DFT results

- Ag2SO3 in P21/c, Na on Ag's site, site 4e at 0.07 0.02 0.2: r²SCAN with HSE06 band edges trap level Et − Ev (0/2-) 2.94 eV, trap depth Ec − Et (0/2-) 0.57 eV
- BaAg2GaSn(011) surface in Imm2, Ag termination above Ag and Ga and, on the other side, Ba termination above Sn: DFT-r2SCAN average surface energy 0.77 J m-2, azimuthally averaged mean surface stress (tensile > 0) 0.0 N/m
- GaP, Ga-site vacancy neighboring Zn at the Ga position: DFT-HSE06 (remark: Zn_Ga–v_Ga can rearrange into a lower defect; shallow levels aren't counted) min. stable charge state -4 e
- AlN, Hf at the Al position neighboring Hf at the Al position: PBE0 trap level Et − Ev (2+/+) 3.97 eV, trap level Et − Ev (+/0) 4.80 eV, acceptor ionization energy (0/-) 5.41 eV, trap level Et − Ev (-/2-) 5.92 eV
- MgGa2SnAs4(101) surface in I-42m, a half layer of Mg termination above As: r²SCAN+rVV10 height of occupied surface states above the valence-band maximum (VBM) 0.48 eV, direction-averaged surface stress (tensile positive) 0.3 N/m
- L10 NiPt(101) surface in P4/mmm, NiPt termination above NiPt: DFT-r2SCAN work function φ 4.99 eV
- CuAu-ordered CuInS2 in P-4m2, Sn on In's site, in the growth that favours it most: r²SCAN with HSE06 band edges E_f(q = +1, EF = E_VBM) -0.30 eV, E_f(q = 0, EF = E_VBM) 0.80 eV, E_f(q = -1, EF = E_VBM) 2.17 eV
- ZnO, interstitial N: DD-RSH-CAM (remark: further charges may be stable) trap level Et − Ev (3+/+) 1.16 eV, trap depth Ec − Et (3+/+) 2.76 eV, trap level Et − Ev (+/0) 3.11 eV, donor ionization energy (+/0) 0.82 eV
- ordered CaTe0.2Se0.8(110) surface in I4/m, a half layer of CaTe termination above CaSe, from the bulk band edges: r²SCAN+rVV10 E_vac − E_CBM 2.90 eV
- Ag2CdSnSeS3 in Cm, (111) surface, ending in S over Sn, from the bulk band edges: DFT-HSE06 IP 6.01 eV
- tetrarooseveltite (BiAsO4), (001) facet, 2 O termination above BiAs: DFT-r2SCAN height of occupied surface states above the valence-band maximum (VBM) 0.26 eV, direction-averaged surface stress (tensile positive) 1.5 N/m
- Na2TeI6 in R-3: r²SCAN+rVV10 E_exf per unit area 11.7 meV/Å^2, energy per atom required to isolate a layer from the bulk 66 meV atom⁻¹, IE (monolayer) 6.87 eV
- Ba7Bi3O2(103) surface in I4/mmm, Bi termination above Ba: r²SCAN+rVV10 work function φ 2.19 eV
- cubic CaF2, Ca-site vacancy neighboring Na at the Ca position: DFT-HSE06 (remark: Na_Ca–v_Ca(-3) may not be converged) E_bind (isolated defects minus complex) for Fermi energy at mid-gap -1.02 eV, E_bind (isolated defects minus complex) for Fermi energy at the conduction band edge -1.02 eV
- Sr2TmTaO6 in P21/c, (10-1) surface, ending in O over O and O, from the bulk band edges: DFT-HSE06 (remark: 4f levels left out) E_vac − E_CBM 1.54 eV
- monoclinic wolframite-type CuWO4: DFT-r2SCAN W–O nearest-neighbor distance 1.78 angstrom, Cu–O nearest-neighbor distance 1.96 angstrom
- bixbyite In2O3 in Ia-3, Mo at the In position neighboring C at the O position: DFT-HSE06 (remark: C_O(+6) may not be converged; a level of C_O–Mo_In may be missing) E_bind (isolated defects minus complex) for Fermi energy at mid-gap -2.66 eV
- Ti3MnFe2(001) surface in P4/mmm, Ti termination above Fe, Ti and Fe: DFT-r2SCAN work function φ 3.67 eV
- Ag2InAlSe4(110) surface in I-4, AgAlSe2 termination above Se, from the bulk band edges: r²SCAN+rVV10 E_vac − E_CBM 4.84 eV
- AgMoO2(PO4) in P2_1/c, C at the O position, lattice site 4e (0.04, 0.16, 0.76), growth environment where the defect forms most readily: r²SCAN with HSE06 band edges E_f(q = +1, EF = E_VBM) 2.72 eV
- Fe0.5Ti0.5Pt3 in Pm-3m, random alloy: DFT-r2SCAN enthalpy of formation -0.63 eV per atom
- BaP4Te2 in Pnma, (100) surface, ending in Te over Ba, from the bulk band edges: DFT-HSE06 IP 5.02 eV
- MgHf2O5 in Cmcm, interstitial Hf: DFT-HSE06 (remark: further charges may be stable) trap level Et − Ev (4+/3+) 4.45 eV, trap depth Ec − Et (4+/3+) 2.01 eV, trap level Et − Ev (3+/2+) 4.50 eV, trap depth Ec − Et (3+/2+) 1.95 eV, trap level Et − Ev (2+/+) 5.01 eV, trap depth Ec − Et (2+/+) 1.44 eV
- alpha-quartz SiO2 in P3221, As on Si's site next to N on O's site: DFT-HSE06 (remark: the host may rearrange around As_Si–N_O(-2); shallow levels aren't counted) min. stable charge state -2 e